Calculated properties

Ga3Co4Nb [R-3m, rhombohedral]; DFT-r2SCAN; m(Nb) -0.11 μB
Bi2RhCa8 [C2/m, monoclinic]; DFT-r2SCAN; m(Rh) 0.17 μB